Simulation summary

| Crystal | Case | Method | Remark | Ruthenium 3d5/2 electron binding energy below the Fermi level after calibration against a single experimental peak [eV] | Ru 3d5/2 relative binding energy (substrate line set to zero) [eV] |
|---|---|---|---|---|---|
| bare (0001)-oriented ruthenium surface | surface Ru atom (bonded to 9 Ru, and to Cl of the adsorbate; level with the adsorbate-free surface's top heavy atom; one of 4 alike) beside reacted SiCl4 (split into Cl3Si (on Ru) and Cl (on Ru)), coverage 0.99 × 10¹⁴ cm⁻² | RPBE ΔSCF on r2SCAN+rVV10 geometries | its lab check passed, but had no case like this; other products may be lower | 279.76 | -0.23 |